Simulation summary

Ti2NbIn (Fm-3m, no. 225), Pb substitutional on In (Pb_In), 1 out of 8 | HSE12s | mean density of states in a window of roughly ±0.4 eV centred on E_F 0.726 states/eV per atom
Sc5Si6 (P2/m, no. 10) | r2SCAN+D3(BJ) | mean density of states in a window of roughly ±0.4 eV centred on E_F 0.408 states/eV per atom